- Rh6VO4(PO4)5 (#38): r2SCAN with spin-orbit coupling r²SCAN spin-splitting energy ΔE at the CBM 1 meV, coefficient of the k-linear term in the conduction-band-edge spin splitting calculated with r2SCAN 0.04 eV Å, relative weight of the Rashba component in the r2SCAN conduction-band-edge spin texture 0.00 %, valence-band-edge valley splitting calculated with r²SCAN 0.000 meV
- Bi2Sb2C3H6Te5Cl2 (P1): r2SCAN with spin-orbit coupling r²SCAN spin-splitting energy ΔE at the CBM 40 meV, coefficient of the k-linear term in the conduction-band-edge spin splitting calculated with r2SCAN 1.34 eV Å, relative weight of the Rashba component in the r2SCAN conduction-band-edge spin texture 98 %, single-axis share of the spin texture at the conduction band minimum in r²SCAN 52 %, overall single-axis fraction of the CBM spin texture (r2SCAN) 52 %, valence-band-edge valley splitting calculated with r²SCAN 0.000 meV
- Bi2PTe3IBr2 (#8): r2SCAN with spin-orbit coupling r²SCAN spin-splitting energy ΔE at the CBM 181 meV, coefficient of the k-linear term in the conduction-band-edge spin splitting calculated with r2SCAN 2.49 eV Å, relative weight of the Rashba component in the r2SCAN conduction-band-edge spin texture 99 %, single-axis share of the spin texture at the conduction band minimum in r²SCAN 61 %, overall single-axis fraction of the CBM spin texture (r2SCAN) 60 %, valence-band-edge valley splitting calculated with r²SCAN 0.000 meV